Formula & Symmetry & Case & Theory & Distance between Ag and its nearest neighbor P in the 0 charge state [Å] & Magnitude of the Ag displacement from its lattice site for defect charge 0 [Å] & Distance between Ag and its nearest neighbor P in the -1 charge state [Å] & Magnitude of the Ag displacement from its lattice site for defect charge -1 [Å] & Distance between Ag and its nearest neighbor P in the -2 charge state [Å] & Magnitude of the Ag displacement from its lattice site for defect charge -2 [Å] \\
\hline
zinc-blende InP & F-43m, #216 & Ag$_{In}$ & HSE & 2.47 & 0.02 & 2.47 & 0.01 & 2.46 & 0.00 \\